First-principles data

According to r²SCAN, hexagonal ScGa3O6 [P-6m2] has a formation energy of -2.35 eV/atom. According to PET-OMAD-S (machine-learned potential), monoclinic ordered Ba0.375Sr0.625Si2 [Pm] has a formation energy of -0.35 eV/atom. At the BEEF-vdW level, Cu2PdZn4 [I4/mmm] shows a formation energy of -0.15 eV/atom. At the PBEsol level, monoclinic Ta2VMnCo2 [C2/m] shows a formation energy of -0.28 eV/atom. According to r²SCAN, rhombohedral Mg7S5SeTe [R3m] (remark: doubtful: it includes the strain energy of another functional's geometry) has a formation energy of -1.50 eV/atom. According to PET-OMat-S (machine-learned potential), Ti2PtAl3 [R-3m] has a formation energy of -0.68 eV/atom. At the r²SCAN level, trigonal ZrNiAuAl [P-3m1] shows a formation energy of -0.64 eV/atom. At the r²SCAN level, TaSn3Se8 [P2/m] (remark: doubtful: it includes the strain energy of another functional's geometry) shows a formation energy of -0.53 eV/atom. At the PBEsol level, Cs2RbRhF6 [R-3] shows a formation energy of -2.38 eV/atom. At the r2SCAN+D3(BJ) level, orthorhombic Ti2Nb2SeS [Imma] shows a formation energy of -0.98 eV/atom. According to r²SCAN, rhombohedral CsLi2ScBr6 [R-3] has a formation energy of -2.02 eV/atom. At the SG4 level, triclinic Ag2ScGaSSe3 [P1] shows a formation energy of -0.65 eV/atom. According to RPA@r2SCAN, orthorhombic Ru2CuAl3 [Cmmm] has a formation energy of -0.61 eV/atom. At the BEEF-vdW level, Lu2Ru3Pt [R-3m] shows a formation energy of -0.53 eV/atom. At the SG4 level, MgCdCu2 [Fm-3m] shows a formation energy of -0.04 eV/atom. At the MACE-MPA-0 (machine-learned potential) level, rhombohedral ordered Sn0.1Ge0.9 [R3m] shows a formation energy of 0.02 eV/atom. At the PBEsol level, RbK2Br3 [P-3m1] shows a formation energy of -1.85 eV/atom. At the PET-OMat-S (machine-learned potential) level, trigonal LiPd2Cu9 [P-3m1] shows a formation energy of -0.09 eV/atom. At the TM level, ScBN2 [R3m] shows a formation energy of -0.71 eV/atom. According to r²SCAN, monoclinic NiPt5Cu4Ga2 [C2/m] has a formation energy of -0.37 eV/atom. At the HSE06 level, HfTa3C4 [Pm-3m] (remark: doubtful: it includes the strain energy of another functional's geometry) shows a formation energy of -0.83 eV/atom. According to PBEsol, orthorhombic In2Ga3P3Te2Se [Pmm2] has a formation energy of -0.32 eV/atom. At the r2SCAN+rVV10+SOC level, rhombohedral BeHgZn2S4 [R3m] shows a formation energy of -0.84 eV/atom. At the optPBE-vdW level, monoclinic NaLi2N9 [C2/m] shows a formation energy of -0.21 eV/atom.